compound, symmetry, case, method, remark, result
InGaZnO4 in a low-density amorphous state at 5.53 g/cm³, -, "In atom (neighbours O at 2.05, 2.08, 2.11, 2.16 and 2.22 Å; nearest metal Ga at 3.00 Å; 5.55 Å from the defect) at an O vacancy (charge +1; the missing O was bonded to 2 In and 1 Ga; nearest metals In at 2.0 Å, In at 2.2 Å, Ga at 2.8 Å, Zn at 3.8 Å and Zn at 4.0 Å)", DFT-r2SCAN, a learned potential made the glass; this form is never the stable one in HSE06, atomic s spin population ρs in the PAW sphere 0.001 electrons; atomic p spin population (PAW sphere) 0.001 electrons; d component of the site-projected spin magnetisation (PAW sphere) 0.001 electrons
bare Ru(0001), -, "tricarbonyl(trimethylenemethane)ruthenium adsorbed on a full inhibitor layer of HCOOH (bound by HCOOH → CHO2* + ½ H2; 7.6 per nm²), 1.57 nm² cell", rev-vdW-DF2//r2SCAN+rVV10, not checked against measurements, molecular adsorption energy (negative if bound) -0.50 eV
a-InZnO (In:Zn = 1:3), -, "O atom (bonded to 1 In and 3 Zn; 2.65 Å from the defect) at an O vacancy (charge 0; the missing O was bonded to 2 In and 2 Zn; nearest metals In at 1.4 Å, Zn at 2.1 Å, In at 2.7 Å, Zn at 3.2 Å and Zn at 3.3 Å)", DFT-r2SCAN, not checked against measurements; a learned potential made the glass; includes a lasting rearrangement of the glass; with the core hole its sign may differ, initial-state O 1s core-level binding energy shift relative to the O average in the defect-free film 0.07 eV; initial-state O 1s core-level binding energy shift relative to the same atom in the defect-free structure -0.10 eV
"HfO2(-111) (monoclinic, chlorinated surface, 9.2 Cl/nm²)", -, "ligand transfer Cl* + HCOOH → HCOO* + HCl, which hands HCOO to a top Hf atom (originally bonded to 4 O and 3 Cl), 1.31 nm² cell", transition-state theory on r2SCAN+rVV10, this method missed its lab check on barriers; a lower path may exist; includes the strain of a crowded layer, "log10 of the gas-surface reaction rate per open site in s⁻¹ at 1 Torr and 150 °C, gas phase as the initial state -7.2; log10 of the gas-surface reaction rate per open site in s⁻¹ at 1 Torr and 250 °C, gas phase as the initial state -5.6; log10 of the gas-surface reaction rate per open site in s⁻¹ at 1 Torr and 350 °C, gas phase as the initial state -4.6; lg(k/s⁻¹) at 150 °C, reactant already adsorbed -0.4; lg(k/s⁻¹) at 250 °C, reactant already adsorbed 2.2; lg(k/s⁻¹) at 350 °C, reactant already adsorbed 3.9"
clean silver (111) surface, -, "ordered monolayer of the thiol C2H6S (R-SH → RS* + ½ H2, R = ethyl), 4.63 molecules per nm², 1 per cell", r2SCAN+rVV10 on rev-vdW-DF2 geometries, not checked against measurements; without the metal adatoms that real thiolates bind, "per-molecule reaction energy ΔEr (from the uncoated surface and gaseous reactant, ΔEr < 0 favorable) -0.96 eV"
non-crystalline In–Ga–Zn oxide with [In]:[Ga]:[Zn] = 2:1:3, -, "O atom (bonded to 2 In and 2 Ga at 1.99 to 2.33 Å), defect-free, quenched sample 1", DFT-r2SCAN, such values missed their lab check; a learned potential made the glass, ¹⁷O quadrupole coupling constant (C_Q) 1.37 MHz; EFG asymmetry parameter η 0.74
ZrN (zirconium(III) nitride), Fm-3m, diffusion of interstitial tantalum, DFT-r2SCAN, -, Bader charge on Ta at the saddle point 1.20 e; Ta magnetic moment at the saddle point 0.0 μB; transition-state relaxation volume 27.3 Å³; d_min(Ta-N) at the TS 1.89 angstrom; d_min(Ta-Zr) at the TS 2.40 angstrom
zinc-blende GaP, F-43m, "interstitial Si, charge +2, no free-carrier scattering, 1e20 defects/cm³", r2SCAN + T-matrix and Boltzmann transport, this method missed its lab check on dopants that give free carriers; the defect's scattering is probably a little low, lattice thermal conductivity κL at 300 K for a boundary mean free path of 20 nm 5.89 W m-1 K-1; lattice thermal conductivity κL at 300 K for a boundary mean free path of 100 nm 12.8 W m-1 K-1; lattice thermal conductivity κL at 300 K for a boundary mean free path of 1000 nm 29.3 W m-1 K-1
gaseous LaCl2(NEtMe), -, -, PBE0-D3(BJ), -, magnitude of the dipole moment 4.11 D; ε_HOMO -6.67 eV; computed HOMO–LUMO gap 4.73 eV; E_ZPVE 290.8 kJ mol⁻¹; standard molar entropy at 298 K 453 J/(mol K); wavenumber of the strongest IR-active mode in the harmonic approximation 2966 cm^-1
an intermediate of the gas-phase abstraction RuCl2(CO)3 + H → RuCl(CO)3 + HCl, -, "doublet, with both the old and the new bonds, off the path", ωB97X-D3(BJ), -, Ru-Cl bond length (bond that breaks during the reaction) 2.53 angstrom; Mayer bond order for the ruthenium–chlorine bond that undergoes cleavage in the reaction 0.43; separation of the hydrogen and chlorine atoms between which the reaction forms a bond 1.34 angstrom; Mayer bond order of the H–Cl bond formed in the reaction 0.80
unimolecular decomposition IrO(OH)2⁻ → O + Ir(OH)2⁻ in vacuum, -, -, ωB97M-V//ωB97X-D3(BJ), not checked against measurements; a ground state's spin is unsure, E_diss at 0 K 4.57 eV
monolayer GaS on a polar monolayer of CuInP2S6, -, "√3×√3 on 1×1 cells, rotated by 30°, the polar layer strained to fit, the polar layer's dipole away from GaS, which lies on its side without the Cu", optB86b-vdW, not checked against measurements, interlayer binding energy 19.04 meV Å⁻²; perpendicular distance between facing atomic planes of neighbouring layers 3.150 angstrom; V(top vacuum) − V(bottom vacuum) -0.413 V